DFT results

crystal	symmetry	case	theory	remark	result	measured
La2Rh2In	C2/c	-	r2SCAN	-	compression modulus 84 GPa	-
tetragonal lanthanum vanadate	I41/amd	neutral missing O atom	r2SCAN	-	ΔM_tot per vacancy 0.00 μB	-
AgIn2AlSb2Te2	P-4m2	-	r2SCAN+rVV10	-	V/N 32.6 A^3/atom	-
Zr3ZnGa3	C2/m	-	r2SCAN	-	theoretical band gap 0.00 eV	-
anti-rutile dititanium nitride	-	-	the RPA on formation and cohesion (on r2SCAN's orbitals)	-	RPA cohesive energy 5.97 eV atom⁻¹	-
InAl3As4	P-43m	Ge substitutional on As	r2SCAN, against HSE06's band edges	-	ionization energy of the deepest defect level, measured from the nearer band edge 0.47 eV; ionisation energy of the Ge acceptor (E_A − E_VBM) 0.47 eV	-
Fe2Pt5	C2/c	(101) surface	r2SCAN	-	work function 4.85 eV	-
TlHo3Te2	Immm	-	r2SCAN+rVV10	-	compression modulus 65 GPa	-
lead nickel vanadate (PbNi2V2O8)	I41cd	(110) face	r2SCAN+U	-	surface energy γ 1.05 J m⁻²	-
Bi2SiO5	Cmc21	Mg on Si's site	the study of a defect (r2SCAN, against HSE06's band edges, with one trapped carrier's self-interaction removed)	-	defect formation energy at mid-gap under the most favorable growth conditions 0.42 eV	-
Li4Sn3S8	R-3m	-	r2SCAN	-	rigidity modulus 22 GPa; Young's modulus 58 GPa	-
orthorhombic Y2Mo3O12	Pbcn	F on O's site	the study of a defect in HSE06 (with r2SCAN's lattice and size correction)	-	E_C − E_D (HSE06) 1.57 eV; E_A − E_VBM of the defect (HSE06) 5.18 eV; HSE06 trap depth of the deepest defect level, relative to the nearest band edge 1.57 eV	-
LaPd2Al3	P6/mmm	(10-10) face	r2SCAN	-	surface energy γ 1.31 J m⁻²	-
AgAlGeSe4	I-4	(100) face	r2SCAN	-	surface energy γ 0.59 J m⁻²	-
Ba16CaMn7I48	P-1	-	r2SCAN+U+rVV10	-	rigidity modulus 9 GPa; Young's modulus 24 GPa	-
ZnC6O8N2·2H2O	C2/c	(11-2) face	r2SCAN+rVV10	-	surface energy γ 0.32 J m⁻²	-
Zn2TeSe	R3m	Li substitutional on Zn	a hydrogen-like model (on r2SCAN+rVV10's band mass)	a hydrogen-like estimate	ionization energy of the deepest defect level, measured from the nearer band edge 0.06 eV; E_A − E_V of the dopant 0.06 eV	-
Lu2Ag2Sn	P4/mbm	(101) face	r2SCAN	-	surface energy γ 1.18 J m⁻²	-
Li8TaNb7O24	R3	-	HSE06	-	V/N 10.5 A^3/atom	-
tI32-BaGe3	-	-	r2SCAN+rVV10	-	crystal density 6.10 g/cm3; decomposition energy (negative if stable) 115 meV per atom; energy of cohesion 3.97 eV atom⁻¹; electronic DOS g(E_F) 0.38 per eV per atom	-
iron disilicide (FeSi2)	P6222	(0001) face, spin-paired calculation	r2SCAN+rVV10	-	surface energy γ 0.52 J m⁻²	-
TiV2Mo	Immm	(100) face	r2SCAN+rVV10	-	surface energy γ 2.75 J m⁻²	-
arsenopyrite-type RuSbTe	-	-	HSE06	-	theoretical band gap 1.51 eV	band gap = 0.5 eV (thermal gap, from data above 500 K, resistivity vs temperature)
PbMg7Cd24Te32	Fmm2	(100) face	r2SCAN	-	surface energy γ 0.27 J m⁻²	-
double perovskite Sr2CdWO6	P21/c	(010) face	r2SCAN	-	surface energy γ 1.02 J m⁻²	-
Ag2HgGeTe2S2	C2	Pd interstitial	the study of a defect (r2SCAN+rVV10, against HSE06's band edges)	-	defect formation energy at mid-gap under the most favorable growth conditions 1.06 eV; energy to form the interstitial from its elemental reservoir at a mid-gap Fermi level 0.27 eV	-
Sr2MgTeO6	C2/m	(110) face	r2SCAN	about 2.2 eV more on a face of like energy	CBM depth below vacuum (semi-local functional) 1.01 eV; ionization energy (IE) calculated with a semilocal XC functional 4.69 eV	-
LiSbF6	Fm-3m	-	r2SCAN+rVV10	-	net magnetization 0.00 μB per atom	-
SmRh3Si2	P6/mmm	(20-21) surface	r2SCAN	-	surface energy γ 1.74 J m⁻²	-
Sr2CaO3	P-3m1	(11-22) face	r2SCAN	-	valence band maximum below the vacuum level 3.95 eV	-
NiHf15O32	P1	-	r2SCAN	-	V/N 11.1 A^3/atom	-
NaAg2CuTe2	C2/m	-	DD-r2SCANH with spin-orbit coupling	-	theoretical band gap 1.14 eV	-